Computed values

formula; space group; case; theory; remark; result
Ir3Ni4; I4/mmm; -; HSEsol; -; N(E) within ~0.4 eV of E_F 0.763 states/eV per atom
SrCo3Ge2; P6/mmm; substitutional copper on the cobalt site (Cu_{Co}), 1 in every 18 substituted; PBEsol; -; N(E) within ~0.4 eV of E_F 0.884 states/eV per atom
hexagonal close-packed aluminum; -; substitutional niobium (Nb_{Al}), with 3.12% niobium; PBEsol; doubtful: the k-mesh, or the interpolation on it, may be too coarse; N(E) within ~0.4 eV of E_F 0.384 states/eV per atom
Ru4FeAl3; P4/mmm; substitutional manganese on the iron site (Mn_{Fe}), 1 in every 4 substituted; PBEsol; -; "N(E) within ~0.4 eV of E_F 0.607 states/eV per atom; DOS spin polarization near E_F 0.28 %; total magnetization of the cell 0.191 μ_B; maximum local spin moment 2.440 μ_B"
NbVInC; P-3m1; substitutional zirconium on the niobium site (Zr_{Nb}), 1 in every 8 substituted; PBEsol; -; N(E) within ~0.4 eV of E_F 0.576 states/eV per atom
Ta5C2N3; Cm; -; r2SCAN-L; -; N(E) within ~0.4 eV of E_F 0.474 states/eV per atom
Pt3Se4Te2; R3; substitutional arsenic on the tellurium site (As_{Te}) (site 2 of 2), 1 in every 8 substituted; optB88-vdW; -; N(E) within ~0.4 eV of E_F 0.313 states/eV per atom
hexagonal vanadium diboride; -; substitutional chromium on the vanadium site (Cr_{V}), 1 in every 8 substituted; SCAN; -; N(E) within ~0.4 eV of E_F 0.371 states/eV per atom
Ta3V2N5; P-6m2; O substituting for N (site 1 of 3), 1 in 20; WC; -; N(E) within ~0.4 eV of E_F 0.133 states/eV per atom
ZrSc7Pt4Zn2; C2/m; close dopant pair; HISS; -; N(E) within ~0.4 eV of E_F 0.478 states/eV per atom
TaV2SnS8; P2/m; Ga substituting for V (site 2 of 2), 1 in 4; LDA; -; "N(E) within ~0.4 eV of E_F 0.466 states/eV per atom; DOS spin polarization near E_F 48.95 %; total magnetization of the cell 3.237 μ_B; maximum local spin moment 1.298 μ_B"
Sn5PbSe8; C2/m; -; rVV10; -; N(E) within ~0.4 eV of E_F 0.505 states/eV per atom
ZrWO4; I41/amd; substitutional niobium on the zirconium site (Nb_{Zr}), 1 in every 4 substituted; HSE06; doubtful: the run may have ended in a false, metastable or unconverged electronic or spin state; N(E) within ~0.4 eV of E_F 0.352 states/eV per atom
orthorhombic SrCuO2; -; -; SG4; -; N(E) within ~0.4 eV of E_F 0.178 states/eV per atom
TiCu3Zn4; P4/mmm; substitutional silver on the copper site (Ag_{Cu}) (site 2 of 3), 1 in every 12 substituted; BEEF-vdW; -; N(E) within ~0.4 eV of E_F 0.506 states/eV per atom
HfMoSi4; P4/mmm; neutral silicon vacancy (V_{Si}) (9-fold site), 24-atom supercell; LAK; -; N(E) within ~0.4 eV of E_F 0.329 states/eV per atom